SevenNet-0 (machine-learned potential) predicts that Pb₅HgS₄Se₂ (P6̄m2, hexagonal) has a mean atomic volume of 34.0 Å^3/atom.